Computed values

B3LYP-D4/C-PCM with 12 explicit outer waters gives aqueous [Sc(C2H5O7P2)(H2O)4] (pentagonal bipyramidal, singlet, ligand bound by 3 phosphoryl O, protonated at alcohol O and phosphoryl O; ligand, in any protonation state: 1-hydroxyethane-1,1-diphosphonate) a mean scandium–phosphoryl oxygen bond length of 2.177 angstrom, a ⟨r(Sc–OH2)⟩ of 2.209 angstrom, a number of H-bonds donated to outer-shell waters of 7 and a hydrogen-bond number NHB (donor: outer waters, acceptor: solute) of 8.